{"formula": "a-SiO2 with Si-CH3 species at an areal density of 4.1 nm⁻²", "case": "etch step (*O)3Si(CH3) + HF(g) + NH3(g) → (*O)2SiF(CH3) + *OH + NH3(g) (HF breaking the Si-O back bond, with NH3 as the proton's relay), Si site with initial Si-O bond lengths of 1.62, 1.64 and 1.67 Å and Si-C of 1.85 Å, cleavage of the 1.62 Å bond, 1.45 nm² surface cell", "xc": "RPBE//r2SCAN+rVV10", "remark": "not checked against measurements; one patch of a glass that a learned potential made; one site of one small amorphous model", "total binding energy of the two coadsorbed reactants relative to the free molecules and surface (negative if bound) [eV]": -0.56, "net energy change from separated reactants to separated products at the best site located [eV]": -2.00}
{"formula": "Si(100)-(2×1), with one H on each dimer atom", "case": "etch step (*Si)2(*SiH)SnF + HF(g) + H2O(g) → (*Si)2SnF2 + *SiH2 + H2O(g) (HF breaking the Sn-Si dimer bond, with H2O as the proton's relay; Sn in place of the reacting Si atom), 1.18 nm² cell", "xc": "HSE06-D3(BJ)//r2SCAN+rVV10 with a ωB97M-V cluster correction", "remark": "not checked against measurements", "total binding energy of the two coadsorbed reactants relative to the free molecules and surface (negative if bound) [eV]": -0.98, "ΔE (separated reactants → separated products) [eV]": -0.52, "reaction energy ΔEr (free reactants to adsorbed products, desorption excluded) [eV]": -0.91, "E_des of the gaseous product [eV]": 0.39}